Simulation summary

Pb3Ir4Ge (space group Pmm2, No. 25); r2SCAN-L (remark: doubtful: it includes the strain energy of another functional's geometry); excess enthalpy over a mechanical mixture of Pnma IrGe and Pnma IrPb: 49.13 meV per atom